First-principles data

Formula & Symmetry & Case & Functional & Remark & Result \\
\hline
monoclinic copper(I) telluride & No. 12 & neutral copper-site vacancy (11-fold site), supercell of 24 atoms & r²SCAN+D3(BJ) & - & average DOS within approximately ±0.4 eV of the Fermi level 0.260 states/eV per atom \\
Ag2InSe2S & Cc & - & HSE06 & - & average DOS within approximately ±0.4 eV of the Fermi level 0.462 states/eV per atom \\
Y2Co2Zn & P4/mbm & neutral Y-on-Zn antisite, 30-atom cell & rMS-RPBEl & - & average DOS within approximately ±0.4 eV of the Fermi level 0.865 states/eV per atom \\
tetragonal MnCoPd$_{3}$Ni$_{3}$ & No. 99 & - & r2SCAN & - & average DOS within approximately ±0.4 eV of the Fermi level 0.762 states/eV per atom; spin polarization P close to the Fermi level -58.29 %; maximum site-projected spin moment 3.862 Bohr magnetons \\
tetragonal VCu$_{3}$ & No. 139 & - & LDA & - & average DOS within approximately ±0.4 eV of the Fermi level 0.662 states/eV per atom \\
orthorhombic Pt$_{2}$NiCu$_{5}$ & No. 47 & - & HSE06 & - & average DOS within approximately ±0.4 eV of the Fermi level 0.372 states/eV per atom \\
tetragonal YNiCuSi$_{2}$ & No. 119 & neutral copper self-interstitial, supercell of 25 atoms & LDA & - & average DOS within approximately ±0.4 eV of the Fermi level 0.377 states/eV per atom \\
TiTaMo2Al8 & Imm2 & neutral Al vacancy (next to 8 Al, 2 Mo, 1 Ta and 1 Ti), 36-atom cell & mBEEF & - & average DOS within approximately ±0.4 eV of the Fermi level 0.542 states/eV per atom \\
C15 TaV2 & Fd-3m & Na substituting for Ta, 1 in 8 & PBEsol & doubtful & average DOS within approximately ±0.4 eV of the Fermi level 1.182 states/eV per atom \\
tetragonal V$_{3}$W$_{5}$ & No. 123 & neutral vanadium-site vacancy (site 1 of 2), supercell of 32 atoms & r2SCAN & - & average DOS within approximately ±0.4 eV of the Fermi level 0.676 states/eV per atom \\
orthorhombic Ir$_{2}$CoNiRh$_{2}$Al$_{8}$ & No. 44 & - & LDA & - & average DOS within approximately ±0.4 eV of the Fermi level 0.416 states/eV per atom \\
Sr2Pt4Si3 & C2 & neutral Pt-on-Si antisite (5-fold site), 36-atom cell & r2SCAN & - & average DOS within approximately ±0.4 eV of the Fermi level 0.468 states/eV per atom \\
tetragonal BaMg$_{2}$AgSi & No. 107 & - & rMGGAC & - & average DOS within approximately ±0.4 eV of the Fermi level 0.418 states/eV per atom \\
tetragonal SrPt$_{2}$Zn$_{4}$ & No. 136 & - & r²SCAN+SOC & - & average DOS within approximately ±0.4 eV of the Fermi level 0.280 states/eV per atom \\
monoclinic Ca$_{6}$AuZn$_{5}$ & No. 12 & substitutional aluminum impurity at the zinc site (next to 8 Ca), 1 out of 15 & SG4 & - & average DOS within approximately ±0.4 eV of the Fermi level 0.629 states/eV per atom \\
tetragonal Pd$_{9}$CuIn$_{2}$ & No. 123 & - & PBEsol & - & average DOS within approximately ±0.4 eV of the Fermi level 0.842 states/eV per atom \\